Calculated properties

amorphous MoO3 with 4.1 OH per nm² (a model of molybdenum's native oxide), reaction Ru(cymene)(chd) → Ru(cymene)* + chd (Ru(cymene)(chd) = (1,3-cyclohexadiene)(p-cymene)ruthenium), 1.46 nm² cell, gas at 10 Pa by transition-state theory on optB88-vdW//r2SCAN+rVV10 (remark: r2SCAN+rVV10 missed its lab check on sticking probabilities; a lower path may exist; an upper limit; from a constrained structure, not a true saddle; its electronic state is in doubt; one patch of a glass that a learned potential made; with estimated vibrations) -> common logarithm of the net per-site reaction rate in s⁻¹ at 150 °C, competition from other reactions ignored -5.1, common logarithm of the net per-site reaction rate in s⁻¹ at 250 °C, competition from other reactions ignored -1.8, common logarithm of the net per-site reaction rate in s⁻¹ at 350 °C, competition from other reactions ignored 0.5, common logarithm of the net per-site reaction rate in s⁻¹ at 450 °C, competition from other reactions ignored 1.1
bare (100) face of TiN, bis(ethylcyclopentadienyl)ruthenium adsorbed on a full inhibitor layer of 1,3-diisopropylimidazol-2-ylidene (bound by IiPr → C9H15N2* + ½ H2; 1.7 per nm²), less one molecule per cell,, 1.78 nm² periodic slab, gas held at 10 Pa by transition-state theory on optB88-vdW//r2SCAN+rVV10 (remark: not checked against measurements; its electronic state is in doubt; with estimated vibrations) -> log10 of the equilibrium fractional coverage by the intact molecule at 250 °C, ignoring reactions -2.3
amorphous Si3N4 with 4.3 NH2 and 4.3 NH per nm², carrying the product of N-H* + Ru(cymene)(chd) → N-Ru(cymene)(chd·H)*, H2 adsorbed, cell footprint 1.16 nm² by optB88-vdW//r2SCAN+rVV10 (remark: not checked against measurements; one patch of a glass that a learned potential made; the reference surface relaxed to a lower form; the slab has a lower form) -> adsorption energy for molecular (undissociated) adsorption, negative if favourable -0.14 eV
OH-terminated amorphous HfO$_2$ (6.7 OH nm⁻²), HfCl4 adsorbed on a full inhibitor layer of hexafluoroacetylacetone (enol) (bound by Hhfac + OH* → C5HO2F6* + H2O; 2.5 per nm²), less one molecule per cell,, cell footprint 1.19 nm² by transition-state theory on rev-vdW-DF2//r2SCAN+rVV10 (remark: not checked against measurements; one patch of a glass that a learned potential made; the reference layer relaxed to a lower form; with estimated vibrations) -> Arrhenius activation energy of molecular desorption at 250 °C 1.04 eV, lg(k$_{des}$/s⁻¹), molecular desorption, T = 150 °C 4.8, lg(k$_{des}$/s⁻¹), molecular desorption, T = 250 °C 7.1, lg(k$_{des}$/s⁻¹), molecular desorption, T = 350 °C 8.7